Simulation summary

[PBEsol ΔSCF on r2SCAN geometries] α-SnO (P4/nmm), K on Sn's site next to a vacancy of O, charge +1, atom: Sn with 4 O at 2.14 to 2.50 Å, 4.4 Å from the defect (remark: such values missed their lab check, which had only other elements): core-level Sn 3d binding-energy shift (relative to the perfect crystal) = 0.23 eV
[r2SCAN ΔSCF] wurtzite GaN (P63mc), Al on Ga's site next to Sn on Ga's site, charge +1, atom: Sn with 4 N at 2.04 to 2.05 Å, part of the defect (remark: such values missed their lab check, which had only other elements): core-level Sn 3d binding-energy shift (relative to Sn on Ga's site at charge +1) = 0.01 eV, initial-state part of the Sn 3d shift (relative to Sn on Ga's site at charge +1) = 0.00 eV, final-state (screening) part of the Sn 3d shift (relative to Sn on Ga's site at charge +1) = 0.01 eV
[HSE06 ΔSCF on r2SCAN geometries] ZB gallium arsenide, O atom occupying an As lattice site adjacent to a Sn atom occupying a Ga lattice site, charge 0, atom: Sn with 3 As at 2.67 Å and 1 O at 2.99 Å, part of the defect (remark: such values missed their lab check, which had only other elements; one k-point can split like atoms by about 0.3 eV): core-level Sn 3d binding-energy shift (relative to Sn on Ga's site at charge +1) = -1.18 eV
[PBEsol ΔSCF on r2SCAN geometries] beta-Ga2O3 (C2/m), F on O's site next to Sn on Ga's site, charge 0, on the O site with 3 Ga at 1.84 to 1.94 Å and the Ga site with 6 O at 1.94 to 2.07 Å, atom: Sn with 5 O at 2.12 to 2.37 Å and 1 F at 2.70 Å, part of the defect (remark: such values missed their lab check, which had only other elements): core-level Sn 3d binding-energy shift (relative to Sn on Ga's site at charge +1) = -1.57 eV